DFT results

* SrZn2GaAl (I4mm, #107): DFT-r2SCAN field gradient Vzz (Sr) 2.17 ×10²¹ V/m², field gradient's asymmetry (Sr) 0.00, quadrupole coupling size (Sr) 16.0 MHz, highest NQR line (Sr) 2.67 MHz, field gradient Vzz (Zn) -2.15 ×10²¹ V/m², field gradient's asymmetry (Zn) 0.12
* ZnScInO4 (Imma): DFT-r2SCAN field gradient Vzz (Zn) 0.199 ×10²¹ V/m², field gradient's asymmetry (Zn) 0.38, quadrupole coupling size (Zn) 0.587 MHz, highest NQR line (Zn) 0.171 MHz, field gradient Vzz (Sc) -0.72 ×10²¹ V/m², field gradient's asymmetry (Sc) 0.29
* Cs4La3AcTe8 (R-3m, #166): r2SCAN+rVV10 field gradient Vzz (La) 2.15 ×10²¹ V/m², field gradient's asymmetry (La) 0.29, quadrupole coupling size (La) 10.7 MHz, highest NQR line (La) 2.28 MHz, field gradient Vzz (Ac) 6.08 ×10²¹ V/m², field gradient's asymmetry (Ac) 0.00
* TaVMn4 (F-43m): DFT-r2SCAN field gradient Vzz (Ta) 0.51 ×10²¹ V/m², field gradient's asymmetry (Ta) 0.00, quadrupole coupling size (Ta) 39.0 MHz, highest NQR line (Ta) 8.36 MHz, field gradient Vzz (V) 0.75 ×10²¹ V/m², field gradient's asymmetry (V) 0.00
* BaLaPt8B2 (P6/mmm, #191): DFT-r2SCAN field gradient Vzz (Ba) 21.7 ×10²¹ V/m², field gradient's asymmetry (Ba) 0.00, quadrupole coupling size (Ba) 124 MHz, highest NQR line (Ba) 61.9 MHz, field gradient Vzz (La) 18.6 ×10²¹ V/m², field gradient's asymmetry (La) 0.00
* Cs2BeCrS4 (Fddd, #70): r2SCAN+rVV10 field gradient Vzz (Cs) 4.08 ×10²¹ V/m², field gradient's asymmetry (Cs) 0.30, quadrupole coupling size (Cs) 0.338 MHz, highest NQR line (Cs) 0.072 MHz, field gradient Vzz (Be) -0.046 ×10²¹ V/m², field gradient's asymmetry (Be) 0.42
* SrCeP2 (R-3m): r2SCAN+rVV10 field gradient Vzz (Sr) -2.30 ×10²¹ V/m², field gradient's asymmetry (Sr) 0.00, quadrupole coupling size (Sr) 17.0 MHz, highest NQR line (Sr) 2.83 MHz, field gradient Vzz (Ce) 5.89 ×10²¹ V/m², field gradient's asymmetry (Ce) 0.00
* Ag2Ni2SbO6 (C2/m): r2SCAN+U field gradient Vzz (Sb) -11.3 ×10²¹ V/m², field gradient's asymmetry (Sb) 0.56, quadrupole coupling size (Sb) 149 MHz, highest NQR line (Sb) 42.4 MHz
* LaMgB5O10 (P21/c): DFT-r2SCAN field gradient Vzz (La) -14.7 ×10²¹ V/m², field gradient's asymmetry (La) 0.44, quadrupole coupling size (La) 73.2 MHz, highest NQR line (La) 15.4 MHz, field gradient Vzz (Mg) 1.93 ×10²¹ V/m², field gradient's asymmetry (Mg) 0.41
* CoNi2CuN (P4/mmm): DFT-r2SCAN field gradient Vzz (Co) -6.57 ×10²¹ V/m², field gradient's asymmetry (Co) 0.00, quadrupole coupling size (Co) 66.8 MHz, highest NQR line (Co) 14.3 MHz, field gradient Vzz (Ni) 2.77 ×10²¹ V/m², field gradient's asymmetry (Ni) 0.97
* Sc3AuN (Imma, #74): DFT-r2SCAN field gradient Vzz (N) -0.13 ×10²¹ V/m², field gradient's asymmetry (N) 0.55, quadrupole coupling size (N) 0.063 MHz, highest NQR line (N) 0.056 MHz
* CoSO4 (I-4): r2SCAN+U field gradient Vzz (Co) 2.56 ×10²¹ V/m², field gradient's asymmetry (Co) 0.00, quadrupole coupling size (Co) 26.0 MHz, highest NQR line (Co) 5.57 MHz, field gradient Vzz (S) -0.36 ×10²¹ V/m², field gradient's asymmetry (S) 0.00
* LiAcCd2O4 (Cmcm): DFT-r2SCAN field gradient Vzz (Ac) -14.0 ×10²¹ V/m², field gradient's asymmetry (Ac) 0.95
* Ca5Pd2 (C2/c): DFT-r2SCAN field gradient Vzz (Pd) 3.65 ×10²¹ V/m², field gradient's asymmetry (Pd) 0.53, quadrupole coupling size (Pd) 58.2 MHz, highest NQR line (Pd) 16.6 MHz
* HgScI3 (C2/m, #12): r2SCAN+rVV10 field gradient Vzz (Sc) -0.37 ×10²¹ V/m², field gradient's asymmetry (Sc) 0.22, quadrupole coupling size (Sc) 1.97 MHz, highest NQR line (Sc) 0.420 MHz
* HfMn4Sn (F-43m, #216): DFT-r2SCAN field gradient Vzz (Hf) -6.58 ×10²¹ V/m², field gradient's asymmetry (Hf) 0.00, quadrupole coupling size (Hf) 536 MHz, highest NQR line (Hf) 115 MHz, field gradient Vzz (Mn) -5.55 ×10²¹ V/m², field gradient's asymmetry (Mn) 0.50